clean CoSi₂(111) surface with Si–Co–Si trilayer termination, N atom (in C3H10AlN; bonded to 3 C and Al) of reacted AlH3(NMe3) (split into C3H11AlN (on Co and Si) and H (on Co)), coverage 0.91 per nm² by r2SCAN ΔSCF on r2SCAN+rVV10 geometries (remark: its lab check passed, but had no case like this; other products may be lower; the hole is probably overscreened in this small cell) -> binding energy of the N 1s photoemission line (zero at the Fermi level, calibrated using one measured line) 401.34 eV